## amorphous InGaZnO4 (quenching rate = 3 K/ps) with one O atom replaced by N, O site with d(O–Ga) = 1.85 Å, d(O–Zn) = 1.96 Å and d(O–In) = 2.16, 2.38 Å in the defect-free cell, ε_F at CBM, μ = ½E(N2) and ½E(O2)
DD-PBE0 results
remark: a learned potential made the glass; not checked against measurements, and a related check on crystals missed; one site in one model
formation energy in charge state +1: 6.30 eV
formation energy in charge state -1: 2.93 eV

## Cu in Fm-3m, V_Cu, bigger simulation cell, 256 atomic sites
DFT (r2SCAN) results
remark: this method missed its lab check on diffusion in compounds, but not in pure metals
E_form: 1.17 eV

## CH3O(ads) on Rh(111)
optB88-vdW//rev-vdW-DF2 results
remark: the same calculation in rev-vdW-DF2 missed its lab check
E_f [CH4(g)/H2O(g)/H2(g) reference]: 0.76 eV

## one N atom replacing one O atom in amorphous In-Ga-Zn oxide (In:Ga:Zn atomic ratio 1:4:1), O position with first-shell Ga at 1.82, 1.83 Å and Zn at 2.02 Å in the undefected host, E_F at the CB minimum, (1/2)N2 and (1/2)O2 as energy references
HISS results
remark: a learned potential made the glass; not checked against measurements, and a related check on crystals missed; one site in one model
formation energy in charge state -1: 3.57 eV

## Cl on O's site in amorphous In-Ga-Zn oxide (In:Ga:Zn = 2:2:1), at an O site originally bonded to Ga at 1.86 Å, In at 2.09 Å, In at 2.23 Å, Fermi level at the conduction band minimum, against ½Cl2 and ½O2
DD-PBE0 results
remark: a learned potential made the glass; not checked against measurements; one site in one model
formation energy in charge state +1: 1.47 eV

## RhF adsorbed on Si-terminated MnP-type RhSi(011) (axes b < a < c)
optB88-vdW//rev-vdW-DF2 results
remark: the same calculation in rev-vdW-DF2 missed its lab check; a bond is so stretched that an adsorbate may be little more than its pieces
energy of formation from Rh(s), HF(g) and H2(g): -0.21 eV

## atomic Ru adsorbed on Ru(0001) precovered with 9.8 CO per nm², 1.02 nm² cell
rev-vdW-DF2 results
remark: this method missed its lab check on clean surfaces
formation energy with respect to Ru(s): 1.45 eV
adsorption energy penalty vs. the clean surface (positive = weaker binding): 0.11 eV

## CH3N(C)CH2CH2N(CH2)CH3 on Al/Co-terminated CoAl(110)
optB88-vdW//rev-vdW-DF2 results
remark: the same calculation in rev-vdW-DF2 missed its lab check
E_f [CH4(g)/NH3(g)/H2(g) reference]: 4.89 eV

## Cp adsorbed on Al/Ni-terminated NiAl(110) precovered with 2.1 I per nm², in-plane cell area 0.94 nm²
optB88-vdW//rev-vdW-DF2 results
remark: the same calculation in rev-vdW-DF2 missed its lab check on clean surfaces
formation energy with CH4(g) and H2(g) as reference states: 5.30 eV
adsorption energy penalty vs. the clean surface (positive = weaker binding): -0.17 eV

## self-trapped holes (a peroxide at charge +2) in amorphous In-Zn oxide (In:Zn = 5:1), on atoms within a few Å of an O site at the top of the valence band, originally bonded to Zn at 1.97 Å, Zn at 1.98 Å, In at 2.18 Å, Zn at 2.19 Å, In at 2.61 Å, Fermi level at the conduction band minimum, against the perfect film
DD-PBE0 results
remark: a learned potential made the glass; not checked against measurements, and a related check on crystals missed; a single hole may be bound too weakly; one site in one model
formation energy in charge state +1: 1.67 eV

## CHCH(CH)O adsorbed on Ir(211)
optB88-vdW//rev-vdW-DF2 results
remark: the same calculation in rev-vdW-DF2 missed its lab check
E_f [CH4(g)/H2O(g)/H2(g) reference]: 2.85 eV

## NH2 adsorbed on Mo(110) precovered with 6.2 Br per nm², 1.12 nm² cell
optB88-vdW//rev-vdW-DF2 results
remark: the same calculation in rev-vdW-DF2 missed its lab check on clean surfaces
formation energy with NH3(g) and H2(g) as reference states: -1.13 eV
adsorption energy penalty vs. the clean surface (positive = weaker binding): 0.13 eV